| Compound | Functional | Shortest C–Ru bond length between adsorbate and surface [Å] | max. C-C bond length (adsorbate) [Å] | Longest C-H bond length in the adsorbate [Å] |
|---|---|---|---|---|
| CH₃CHCHC/Ru(10-11) adsorption system | rev-vdW-DF2 | 2.05 | 1.50 | 1.10 |